Computed values

r2SCAN run on AlIn2P3 (#156), constrained to the In2AlAs3 lattice finished: shear modulus (VRH average) = 36.40 GPa, Hill-averaged Young's modulus = 86.26 GPa, c11 = 98.68 GPa, c12 = 22.03 GPa, c13 = 15.28 GPa
PBEsol run on Hf4CN3 (#65) finished: volume = 11.5 Å3/atom
PBEsol run on NiIrPd2Ge2 (#187) finished: volume = 13.9 Å3/atom
PET-OMAD-S (machine-learned potential) run on WMoN2 (P-3m1), -1.5% uniaxial strain along [1-100] finished: volume = 9.8 Å3/atom
PBE run on La2SSe2 (#187) finished: hole conductivity effective mass (directional harmonic mean) = 0.442 m_0
PBE run on lead zirconate titanate 50/50 (Pb2ZrTiO6) (#38), [010] axis strained uniaxially by -1% (remark: doubtful) finished: hole conductivity effective mass (directional harmonic mean) = 0.602 m_0
LDA run on SbO2F (P4/mmm) finished: calculated E_gap = 0.00 eV
MACE-MPA-0 (machine-learned potential) run on Al2B3As5 (#160) (remark: without LO-TO splitting) finished: maximum zone-center phonon frequency (no LO-TO splitting) = 472 cm-1